DFT results

| formula | space group | case | theory | electronic DOS in a window of about ±0.4 eV centered on the Fermi energy [states/eV per atom] |
|---|---|---|---|---|
| rhombohedral MgSr3N | R-3m, #166 | F incorporated on the N sublattice, 1/7 substitution | r²SCAN | 0.694 |
| tetragonal CoIr2Nb | P4/mmm, #123 | - | PBEsol | 0.620 |
| triclinic Al5PtCo2Ir2 | P-1, #2 | Pb incorporated on the Al sublattice (next to 6 Al, 3 Co, 4 Ir and 1 Pt), 1/15 substitution | r²SCAN | 0.324 |
| C15 TiCo2 | Fd-3m | Pb substituting for Ti, 1 in 8 | HSE03 | 0.948 |